We ran DFT (PBEsol) on InGaAsSb (Pmm2) (-0.75% uniaxial strain along [010]) and found that its maximum first-shell bond length around indium is 2.775 angstrom and its average transverse strain is 0.196 %. We ran DFT (PBEsol) on InScSiGeO7 (P1) ((001) plane strained biaxially by -1.2%) and found that its maximum first-shell bond length around indium is 2.286 angstrom and its perpendicular strain ε⊥ along the (001) normal is 1.211 %. We ran DFT (PBE) on InCuO (Aem2) (-1% uniaxial strain along [100]) and found that its maximum first-shell bond length around indium is 2.588 angstrom and its average transverse strain is 0.497 %. We ran DFT (PBE) on In5GaP2Sb4 (Cm) (+2% biaxial strain in the (001) plane) and found that its maximum first-shell bond length around indium is 2.935 angstrom and its perpendicular strain ε⊥ along the (001) normal is -1.186 %. When In2Ca2O5 (Ima2) ((001) plane strained biaxially by +0.5%) is calculated with DFT (PBE), the maximum first-shell bond length around indium is 2.286 angstrom and the perpendicular strain ε⊥ along the (001) normal is -0.349 %. When ordered InTe0.5Se0.25S0.25 (Fmm2) (at 1 gigapascals) is calculated with DFT (PBEsol), the maximum first-shell bond length around indium is 3.459 angstrom and the volumetric change is -4.656 %. We ran DFT-LDA on ordered In2S2.5Se0.5 (C2) (uniaxial strain ∥ [100]: +0.5%) and found that its maximum first-shell bond length around indium is 2.738 angstrom and its average transverse strain is -0.184 %. We ran r2SCAN meta-GGA on Rh2O3(II)-type In2O3 and found that its maximum first-shell bond length around indium is 2.303 angstrom. We ran DFT (PBE) on ordered In0.375Ga0.5Al0.125As (Pm) ((001) plane strained biaxially by -1%) and found that its maximum first-shell bond length around indium is 2.666 angstrom and its perpendicular strain ε⊥ along the (001) normal is 0.618 %.